Calculated properties

crystal & case & method & remark & initial-state In 1s core-level shift (CLS) from the mean In binding energy in the defect-free film [eV] & defect-induced initial-state shift in the In 1s binding energy of the same atom [eV] \\
\hline
amorphous InGaZnO4 & In atom (bonded to 5 O; 2.22 Å from the defect) at an O vacancy (charge +2; the missing O was bonded to 3 In; nearest metals In at 2.1 Å, In at 2.2 Å, In at 2.2 Å, Zn at 3.0 Å and In at 3.2 Å) & DFT-r2SCAN & not checked against measurements; a learned potential made the glass; without the cell's charged background, about 0.2 eV higher per unit of positive charge; with the core hole its sign may differ & -0.13 & 0.40 \\